Calculated properties

Within HSE06-D3(BJ)//r2SCAN+rVV10, the etch step *AlCl2 + HCl(g) → *AlCl2-Cl + H (on 1 N), where Cl is shared with Al (HCl splitting its H-Cl bond; once the site has reacted with 2 HCl) on unpassivated AlN(10-10) surface (periodic slab with a lateral area of 0.93 nm²) (remark: the reference surface relaxed to a lower form; the site starts with other ligands than the equation's) is found to have a theoretical HOMO–LUMO gap of the thin slab before the step, including surface states of 3.98 eV, a vacuum-aligned HOMO level of the starting slab of -7.36 eV and a vacuum-aligned LUMO level of the starting slab of -3.38 eV.
Within HSE06-D3(BJ)//r2SCAN+rVV10, the etch step ClF3(g) → ClF2 (on a further N) + F (on the site's own Si), with none of the surface's bonds parted (the first reaction of ClF3 near the Si-N back bond of (*N)SiF3; once the site has reacted with 2 HF) on non-crystalline Si3N4 with areal densities of 4.3 fluorine atoms/nm² and 4.3 NH groups/nm² (site Si initially bonded to F (1.57 Å), F (1.58 Å), F (1.58 Å) and N (1.67 Å), 1.16 nm² cell) (remark: its edge-sharing tetrahedra may be unusually reactive; one patch of a glass that a learned potential made; one site of one small amorphous model; the product is barely a minimum; the surface is metastable, as it has a lower form) is found to have a theoretical bandgap of the thin slab with surface states in the adsorbed-product configuration of 3.14 eV.
The etch step (*O)2SiF2 + HF(g) → (*O)SiF3 + *OH (HF breaking the Si-O back bond; once the site has reacted with 1 HF) on α-cristobalite SiO2(101) with a surface NH2 density of 4.9 nm⁻² (periodic slab with a lateral area of 1.63 nm²) was studied in HSE06-D3(BJ)//r2SCAN+rVV10 (remark: the surface is metastable, as it has a lower form), where its theoretical HOMO–LUMO gap of the thin slab before the step, including surface states equals 6.10 eV, its vacuum-aligned HOMO level of the starting slab equals -6.87 eV, its vacuum-aligned LUMO level of the starting slab equals -0.76 eV and its theoretical bandgap of the thin slab with surface states in the adsorbed-product configuration equals 6.22 eV.
The etch step F2(g) → F (on a further Si and a further Si) + F (on the site's own Si), with the surface's Si-Si parted (the first reaction of F2 near the Si-Si dimer bond of (*Si)2(*SiH)SiH; biaxially strained by +2%) on Si(100)-(2×1), with one H on each dimer atom (1.23 nm² cell) was studied in HSE06-D3(BJ)//r2SCAN+rVV10 (remark: its k-points omit Γ, so the gap may be too wide), where its theoretical HOMO–LUMO gap of the thin slab before the step, including surface states equals 2.08 eV, its vacuum-aligned HOMO level of the starting slab equals -5.67 eV, its vacuum-aligned LUMO level of the starting slab equals -3.59 eV and its theoretical bandgap of the thin slab with surface states in the adsorbed-product configuration equals 1.63 eV.
The reaction O-H* + SiH3Me → O-SiH2Me* + H2 (first ligand exchange) on hydroxylated α-Al2O3(0001) surface bearing 15.3 bridging OH per nm² (periodic cell with a 1.37 nm² cross section) was studied in HSE06-D3(BJ)//r2SCAN+rVV10, where its theoretical HOMO–LUMO gap of the thin slab before reaction (including surface states) equals 5.65 eV, its vacuum-referenced highest occupied level of the unreacted slab equals -6.32 eV, its E_LUMO − E_vac of the slab before reaction equals -0.67 eV, its theoretical gap between the highest occupied and lowest unoccupied levels of the reacted thin slab (surface states included, any gaseous product removed) equals 5.76 eV, its highest occupied level of the slab relative to the vacuum level after the reaction and removal of any gaseous product equals -6.45 eV and its lowest unoccupied eigenvalue of the final-state slab (E_vac = 0, any gas-phase product removed) equals -0.69 eV.
Within HSE06-D3(BJ)//r2SCAN+rVV10, the reaction F* + H* → HF(g) (recombinative desorption) at two neighbouring top atoms (C-F and C-H) on otherwise H-terminated 4H-SiC(000-1) (periodic cell with a 0.98 nm² cross section) (remark: its k-points omit Γ, so the gap may be too wide) is found to have a theoretical HOMO–LUMO gap of the thin slab before reaction (including surface states) of 3.76 eV, a vacuum-referenced highest occupied level of the unreacted slab of -4.99 eV, an E_LUMO − E_vac of the slab before reaction of -1.22 eV, a theoretical gap between the highest occupied and lowest unoccupied levels of the reacted thin slab (surface states included, any gaseous product removed) of 1.88 eV, a highest occupied level of the slab relative to the vacuum level after the reaction and removal of any gaseous product of -4.75 eV and a lowest unoccupied eigenvalue of the final-state slab (E_vac = 0, any gas-phase product removed) of -2.88 eV.
Within HSE06-D3(BJ)//r2SCAN+rVV10, the etch step COF2(g) → COF (on 1 As) + F (on 1 Ga) (COF2 breaking its C-F bond) on unpassivated GaAs(110) surface (periodic slab with a lateral area of 1.35 nm²) (remark: its k-points omit Γ, so the gap may be too wide) is found to have a theoretical HOMO–LUMO gap of the thin slab before the step, including surface states of 2.03 eV, a vacuum-aligned HOMO level of the starting slab of -5.70 eV, a vacuum-aligned LUMO level of the starting slab of -3.67 eV and a theoretical bandgap of the thin slab with surface states in the adsorbed-product configuration of 2.02 eV.